Q: What does a thermal average over PBEsol's bands (fitted to HSE06's, with spin-orbit coupling) give for InGa4AlN6 (Pmm2) (carriers: holes)?
A: The hole conductivity effective mass (HSE06 bands) is 0.771 m0.

Task: estimate the a thermal average over PBEsol's bands (fitted to HSE06's, with spin-orbit coupling) result for AuLuSi (F-43m) (carriers: holes).
Answer: hole conductivity effective mass (HSE06 bands) 0.312 m0

Task: estimate the a thermal average over PBEsol's bands (fitted to HSE06's, with spin-orbit coupling) result for indium(II) telluride (InTe) (P63/mmc) (carriers: holes).
Answer: hole conductivity effective mass (HSE06 bands) 0.318 m0

Q: What does a thermal average over PBEsol's bands (fitted to HSE06's, with spin-orbit coupling) give for Be3CdSe4 (Pmn21) (carriers: holes)?
A: The hole conductivity effective mass (HSE06 bands) is 0.582 m0.

Task: estimate the a thermal average over PBEsol's bands (fitted to HSE06's, with spin-orbit coupling) result for ordered In0.875Al0.125P (F-43m).
Answer: hole conductivity effective mass (HSE06 bands) 0.631 m0

Task: estimate the a thermal average over PBEsol's bands (fitted to HSE06's) result for gallium orthovanadate (GaVO4) (Cmcm) (carriers: holes).
Answer: hole conductivity effective mass (HSE06 bands) 1.808 m0

Task: estimate the a thermal average over PBEsol's bands (fitted to HSE06's, with spin-orbit coupling) result for RhPt3NaCs2Te6 (R-3m) (carriers: holes).
Answer: hole conductivity effective mass (HSE06 bands) 0.603 m0

Q: What does a thermal average over PBEsol's bands (fitted to HSE06's, with spin-orbit coupling) give for PtSiS (P213) (carriers: both)?
A: The hole conductivity effective mass (HSE06 bands) is 0.369 m0.

Task: estimate the a thermal average over PBEsol's bands (fitted to HSE06's, with spin-orbit coupling) result for BiLa3S6 (R-3).
Answer: hole conductivity effective mass (HSE06 bands) 1.334 m0

Q: What does a thermal average over PBEsol's bands (fitted to HSE06's, with spin-orbit coupling) give for Al2GeTe (I-42d) (carriers: holes)?
A: The hole conductivity effective mass (HSE06 bands) is 0.452 m0.

Task: estimate the a thermal average over PBEsol's bands (fitted to HSE06's, with spin-orbit coupling) result for zinc monoselenide (ZnSe) (P4/nmm) (carriers: both).
Answer: hole conductivity effective mass (HSE06 bands) 0.818 m0

Q: What does a thermal average over PBEsol's bands (fitted to HSE06's) give for MoS2 (P63/mmc)?
A: The hole conductivity effective mass (HSE06 bands) is 0.633 m0.